Calculated properties

compound & space group & functional & remark & computed band gap [eV] \\
\hline
double perovskite Ba$_{2}$ErSbO$_{6}$ & - & DFT-HSE06 & doubtful: the run may have ended in a false, metastable or unconverged electronic or spin state & 0.00 \\
NaLaHf$_{2}$O$_{6}$ & R3 & rev-vdW-DF2 & - & 4.14 \\